Calculated properties

Within r2SCAN+rVV10 with HSE06 band edges, a S vacancy in ordered Mg<sub>0.2</sub>Hg<sub>0.8</sub>S (space group I-4m2) (2c site (0, 0.5, 0.25), most favorable growth conditions for this defect) (remark: further charges may be stable) is found to have an E<sub>form</sub> at the VBM (q = +2) of -0.60 eV and an E<sub>form</sub> at the VBM (q = 0) of 0.82 eV.